bare (100)-oriented copper surface, ordered monolayer of the thiol C4H10S (R-SH → RS* + ½ H2, R = butyl) by BEEF-vdW on rev-vdW-DF2 geometries (remark: not checked against measurements; without the metal adatoms that real thiolates bind; a small difference, which magnifies errors) => reaction energy per added molecule (on going from 3.94 to 4.51 per nm², negative if favourable) -1.3 eV, reaction energy per added molecule (on going from 4.51 to 5.26 per nm², negative if favourable) -0.5 eV
bare W(110), inhibitor layer of HCOOH (bound by HCOOH → CHO2* + ½ H2), 1.48 nm² cell by r2SCAN+rVV10 (remark: this method missed its lab check on layers' densities and losses) => reaction energy per added molecule (from 0 to 0.7 per nm²) -2.18 eV, reaction energy per added molecule (from 0.7 to 1.3 per nm²) -2.26 eV, reaction energy per added molecule (from 1.3 to 2 per nm²) -2.31 eV, reaction energy per added molecule (from 2 to 2.7 per nm²) -2.29 eV, reaction energy per added molecule (from 2.7 to 4 per nm²) -2.35 eV, reaction energy per added molecule (from 4 to 4.7 per nm²) -2.42 eV
a-SiO2 (4.1 OH/nm²), inhibitor layer of 2,2,6,6-tetramethyl-3,5-heptanedione (enol) (bound by Hthd + OH* → C11H19O2* + H2O), A = 1.45 nm² per cell by optB88-vdW//r2SCAN+rVV10 (remark: r2SCAN+rVV10 missed its lab check on layers' densities and losses; one patch of a glass that a learned potential made; the full layer is unfavourable at 200 °C and 100 Pa; the slab has a lower form) => reaction energy per added molecule (from 0.7 to 1.4 per nm²) -0.15 eV, reaction energy per added molecule (from 1.4 to 2.1 per nm²) 1.10 eV
adsorbate-free monoclinic HfO2(-111) surface, ordered monolayer of the phosphonic acid C11H25O3P (R-PO(OH)2 → RPO3H* + H*, R = undecyl, H* on a surface anion) by optB88-vdW on rev-vdW-DF2 geometries (remark: not checked against measurements; a small difference, which magnifies errors; at one density or more, a proton has passed between the heads, so the equation gives their average form; at one density or more, protons moved, so the layer isn't quite the equation's product) => reaction energy per added molecule (on going from 2.29 to 4.58 per nm², negative if favourable) -3.1 eV
bare Cu2O(111), ordered monolayer of the carboxylic acid C19H38O2 (R-COOH → RCOO* + H*, R = octadecyl, H* on a surface anion) by r2SCAN+rVV10 on rev-vdW-DF2 geometries (remark: not checked against measurements; a non-stoichiometric surface may be more stable; a small difference, which magnifies errors; at one density or more, not every molecule is bonded to the surface; at one density or more, protons moved, so the layer isn't quite the equation's product; at one density or more, includes a rearrangement of the surface) => reaction energy per added molecule (on going from 3.23 to 4.84 per nm², negative if favourable) -2.8 eV
bare (110)-oriented molybdenum surface, ordered monolayer of the sulfonic acid C18H38O3S (R-SO3H → RSO3* + ½ H2, R = octadecyl) by optB88-vdW on rev-vdW-DF2 geometries (remark: not checked against measurements; a small difference, which magnifies errors) => reaction energy per added molecule (on going from 3.58 to 4.09 per nm², negative if favourable) -4.7 eV, reaction energy per added molecule (on going from 4.09 to 4.77 per nm², negative if favourable) -5.1 eV
OH-terminated α-Al2O3(0001) with a bridging OH density of 15.3 nm⁻², ordered monolayer of the aminosilane C14H16F17NSi (O-H* + R-SiMe2(NMe2) → O-SiMe2R* + HNMe2, R = 1H,1H,2H,2H-perfluorodecyl) by rev-vdW-DF2 (remark: not checked against measurements; a small difference, which magnifies errors) => reaction energy per added molecule (on going from 2.04 to 2.56 per nm², negative if favourable) -0.7 eV, reaction energy per added molecule (on going from 2.56 to 3.41 per nm², negative if favourable) 6.2 eV
bare TiN(100), inhibitor layer of butylamine (bound by BuNH2 → C4H10N* + ½ H2), 1.78 nm² cell by RPBE//r2SCAN+rVV10 (remark: r2SCAN+rVV10 missed its lab check on layers' densities and losses) => reaction energy per added molecule (from 3.9 to 4.5 per nm²) 0.37 eV
bare Ag(111), ordered monolayer of the thiol C18H38S (R-SH → RS* + ½ H2, R = octadecyl) by r2SCAN+rVV10 on rev-vdW-DF2 geometries (remark: not checked against measurements; without the metal adatoms that real thiolates bind; a small difference, which magnifies errors) => reaction energy per added molecule (on going from 3.97 to 4.63 per nm², negative if favourable) -2.2 eV, reaction energy per added molecule (on going from 4.63 to 5.56 per nm², negative if favourable) -2.2 eV
a-Si3N4 with 4.3 NH2/nm² and 4.3 NH/nm², inhibitor layer of octylphosphonic acid (bound by OctPO3H2 + NH2* → PC8H18O3* + NH3), A = 1.16 nm² per cell by ωB97M-V//r2SCAN+rVV10 (remark: r2SCAN+rVV10 missed its lab check on layers' densities and losses; one patch of a glass that a learned potential made; the slab has a lower form) => reaction energy per added molecule (from 0 to 0.9 per nm²) -1.92 eV, reaction energy per added molecule (from 0.9 to 1.7 per nm²) -2.34 eV, reaction energy per added molecule (from 1.7 to 2.6 per nm²) -1.82 eV, reaction energy per added molecule (from 2.6 to 3.4 per nm²) -1.13 eV, reaction energy per added molecule (from 3.4 to 4.3 per nm²) -1.85 eV
a-WO3 surface (4.1 OH nm⁻²) representing the native oxide of tungsten, inhibitor layer of pyridine (bound by pyridine + H* → C5H6N*), A = 1.46 nm² per cell by r2SCAN+rVV10 (remark: this method missed its lab check on layers' densities and losses; one more molecule would fit; one patch of a glass that a learned potential made; this layer may not form) => reaction energy per added molecule (from 0.7 to 1.4 per nm²) -1.06 eV, reaction energy per added molecule (from 1.4 to 2 per nm²) -0.81 eV
amorphous InGaZnO4 with 6.9 OH per nm², inhibitor layer of (dimethylamino)trimethylsilane (bound by SiMe3(NMe2) + H* → SiC3H9* + C2H7N), 1.16 nm² cell by r2SCAN+rVV10 (remark: this method missed its lab check on layers' densities and losses; one patch of a glass that a learned potential made; the slab has a lower form) => reaction energy per added molecule (from 0 to 0.9 per nm²) -1.07 eV, reaction energy per added molecule (from 0.9 to 1.7 per nm²) -1.02 eV, reaction energy per added molecule (from 1.7 to 2.6 per nm²) -0.96 eV, reaction energy per added molecule (from 2.6 to 3.4 per nm²) -0.61 eV, reaction energy per added molecule (from 3.4 to 4.3 per nm²) 0.65 eV
Ru (0001), bare, inhibitor layer of 1,3-dimethylimidazol-2-ylidene (bound by IMe → C5H7N2* + ½ H2), A = 1.57 nm² per cell by optB88-vdW//r2SCAN+rVV10 (remark: r2SCAN+rVV10 missed its lab check on layers' densities and losses) => reaction energy per added molecule (from 0 to 0.6 per nm²) -2.41 eV, reaction energy per added molecule (from 0.6 to 1.3 per nm²) -2.30 eV, reaction energy per added molecule (from 1.3 to 1.9 per nm²) -2.09 eV, reaction energy per added molecule (from 1.9 to 2.5 per nm²) -2.16 eV, reaction energy per added molecule (from 2.5 to 3.2 per nm²) -1.81 eV, reaction energy per added molecule (from 3.2 to 3.8 per nm²) -0.60 eV
bare (101)-oriented anatase TiO2 substrate, ordered monolayer of the phosphonic acid C11H25O4P (R-PO(OH)2 → RPO3H* + H*, R = 11-hydroxyundecyl, H* on a surface anion) by r2SCAN+rVV10 on rev-vdW-DF2 geometries (remark: not checked against measurements; a small difference, which magnifies errors; at one density or more, protons moved, so the layer isn't quite the equation's product) => reaction energy per added molecule (on going from 3.45 to 5.17 per nm², negative if favourable) -2.6 eV
adsorbate-free monoclinic ZrO2(-111) surface, ordered monolayer of the phosphonic acid C10H6F17O3P (R-PO(OH)2 → RPO3H* + H*, R = 1H,1H,2H,2H-perfluorodecyl, H* on a surface anion) by r2SCAN+rVV10 on rev-vdW-DF2 geometries (remark: not checked against measurements; a small difference, which magnifies errors; at one density or more, protons moved, so the layer isn't quite the equation's product) => reaction energy per added molecule (on going from 2.25 to 3.38 per nm², negative if favourable) -3.0 eV
clean NiAl(110), inhibitor layer of aniline (bound by aniline → C6H6N* + ½ H2), A = 0.92 nm² per cell by r2SCAN+rVV10 (remark: this method missed its lab check on layers' densities and losses) => reaction energy per added molecule (from 0 to 1.1 per nm²) -0.54 eV, reaction energy per added molecule (from 1.1 to 2.2 per nm²) -0.74 eV, reaction energy per added molecule (from 2.2 to 3.2 per nm²) -0.64 eV, reaction energy per added molecule (from 3.2 to 4.3 per nm²) -0.55 eV, reaction energy per added molecule (from 4.3 to 5.4 per nm²) 0.71 eV